First-principles data

Calculations on intermetallic Li2RhCdIn in R-3m with r2SCAN yield a density of 6.82 g/cm³, an energy above competing phases of 34 meV/atom, a cohesive energy of 2.76 eV/atom and a states at Fermi level of 0.29 per eV per atom.
With PBE, we obtain for Ca3Nd2Ir3O12 (calcium neodymium iridium oxide) in P-62m a density of 7.61 g/cm³, an energy above competing phases of 4 meV/atom and a states at Fermi level of 0.31 per eV per atom.
Calculations on KMnS2 in I-42d with r2SCAN yield a density of 2.75 g/cm³, an energy above competing phases of 77 meV/atom and a cohesive energy of 3.60 eV/atom.
Calculations on Li8V9O12(AsO4)7 in Pm with r2SCAN+U yield a density of 3.61 g/cm³ and an energy above competing phases of 32 meV/atom.
With r2SCAN+rVV10, we obtain for Tl4CdI6 (thallium cadmium iodide) in P4/mnc a density of 6.99 g/cm³, an energy above competing phases of -13 meV/atom and a cohesive energy of 2.51 eV/atom.
Calculations on TlBr (thallium bromide) in Cmcm with vdW-DF-cx yield a density of 7.27 g/cm³ and an energy above competing phases of 10 meV/atom. Experimentally, TlBr (cubic, Pm-3m) has a density of 7.56 g/cm³ (298 K).
Calculations on Cs2KAlSb2 (cesium potassium aluminum antimonide) in Ibam with PBE yield a density of 3.72 g/cm³, an energy above competing phases of -44 meV/atom and a cohesive energy of 2.32 eV/atom.
With r2SCAN+D4, we obtain for LiGeI3 in P3m1 a density of 4.38 g/cm³ and an energy above competing phases of 47 meV/atom.
Calculations on intermetallic La2Ni12Zn2Al3 in R32 with r2SCAN yield a density of 7.73 g/cm³, a cohesive energy of 4.44 eV/atom and a states at Fermi level of 0.64 per eV per atom.
With r2SCAN, we obtain for Eu2Pd2Cd in Immm a density of 8.74 g/cm³, an energy above competing phases of -1 meV/atom, a cohesive energy of 3.40 eV/atom and a states at Fermi level of 0.68 per eV per atom.
With r2SCAN, we obtain for Zn2AlF7 (zinc aluminum fluoride) in I4/mmm a density of 2.30 g/cm³ and a cohesive energy of 4.24 eV/atom.
Calculations on Hf2Co11 in P-1 with r2SCAN yield a density of 10.17 g/cm³, an energy above competing phases of 161 meV/atom, a cohesive energy of 4.97 eV/atom and a states at Fermi level of 0.68 per eV per atom.
Calculations on Sr2CrMn2P3 (strontium chromium manganese phosphide) in P3m1 with r2SCAN yield a density of 4.03 g/cm³, a cohesive energy of 3.82 eV/atom and a states at Fermi level of 0.24 per eV per atom.
With r2SCAN, we obtain for Sr(BrO3)2 in Fdd2 a density of 3.90 g/cm³, an energy above competing phases of 100 meV/atom and a cohesive energy of 3.11 eV/atom.
With PBE, we obtain for ZrOS in P213 a density of 4.88 g/cm³, an energy above competing phases of -17 meV/atom and a cohesive energy of 6.64 eV/atom. Experimentally, it has a density of 4.87 g/cm³ (cubic).
With r2SCAN, we obtain for MgCuAl in Cmcm a density of 4.09 g/cm³, an energy above competing phases of -8 meV/atom, a cohesive energy of 3.28 eV/atom and a states at Fermi level of 0.19 per eV per atom.
Calculations on As2Te12Cl4 in C2 with r2SCAN+D4 yield a density of 4.85 g/cm³ and an energy above competing phases of 35 meV/atom.
Calculations on AgPN2 in I-42d with r2SCAN yield a density of 6.28 g/cm³ and an energy above competing phases of 130 meV/atom.
With optB86b-vdW, we obtain for Pb2CdF6 (lead cadmium fluoride) in I4/mmm a density of 7.42 g/cm³ and an energy above competing phases of 20 meV/atom.
With r2SCAN, we obtain for PtRhO4 (platinum rhodium oxide) in I41md a density of 9.43 g/cm³, an energy above competing phases of 11 meV/atom, a cohesive energy of 4.53 eV/atom and a states at Fermi level of 0.37 per eV per atom.
Calculations on NiMoO4(OH) in P-1 with r2SCAN+U yield a density of 3.96 g/cm³ and an energy above competing phases of 133 meV/atom.
With r2SCAN+rVV10, we obtain for AlWO4 (aluminum tungsten oxide) in C2/m a density of 7.73 g/cm³, an energy above competing phases of -30 meV/atom and a cohesive energy of 6.68 eV/atom. Experiment gives it a density of 7.69 g/cm³ (single crystal).
With r2SCAN, we obtain for CoAs2O6 in P-31m a density of 5.70 g/cm³, an energy above competing phases of -38 meV/atom and a cohesive energy of 4.37 eV/atom.
With r2SCAN, we obtain for Pa4Ta4N11 (protactinium tantalum nitride) in Pm a density of 12.08 g/cm³, a cohesive energy of 7.32 eV/atom and a states at Fermi level of 0.55 per eV per atom.
Calculations on VMo2N3 (vanadium molybdenum nitride) in P63/mcm with r2SCAN yield a density of 8.28 g/cm³, a cohesive energy of 5.78 eV/atom and a states at Fermi level of 0.48 per eV per atom.
Calculations on K3Co2F9 (potassium cobalt fluoride) in P-3m1 with r2SCAN yield a density of 3.37 g/cm³, an energy above competing phases of 38 meV/atom and a cohesive energy of 4.02 eV/atom.
With r2SCAN, we obtain for Ba3CuNbN4 (barium copper niobium nitride) in P4/nmm (NM calculation) a density of 5.86 g/cm³, a cohesive energy of 4.80 eV/atom and a states at Fermi level of 0.34 per eV per atom.
With r2SCAN, we obtain for CuBS2 in Pna21 a density of 4.07 g/cm³, an energy above competing phases of -12 meV/atom and a cohesive energy of 4.44 eV/atom.
Calculations on Y3Sc2Al5B20 (yttrium scandium aluminum boride) in Cmmm with r2SCAN yield a density of 3.97 g/cm³, an energy above competing phases of 14 meV/atom, a cohesive energy of 5.94 eV/atom and a states at Fermi level of 0.12 per eV per atom.
Calculations on CuAc2O4 in I4/mmm with r2SCAN+rVV10 yield a density of 9.57 g/cm³, an energy above competing phases of -26 meV/atom and a cohesive energy of 6.21 eV/atom.
Calculations on Ti3Ta2Ni2B11 in Imm2 with r2SCAN yield a density of 7.59 g/cm³, an energy above competing phases of 177 meV/atom, a cohesive energy of 6.66 eV/atom and a states at Fermi level of 0.24 per eV per atom.
With PBE, we obtain for intermetallic Ho3Al10 in Immm a density of 5.00 g/cm³, an energy above competing phases of 45 meV/atom and a states at Fermi level of 0.30 per eV per atom.